MgY2Te4 (C2/m), (110) surface, 12.2 Å film
functional: r2SCAN
calculated smallest direct gap: 1.818 eV

CaIrSn (P31m), arsenic substituting for tin (As_Sn), on 1 of 9 sublattice sites
functional: PBEsol
DOS within ~0.4 eV of E_F: 0.482 states/eV per atom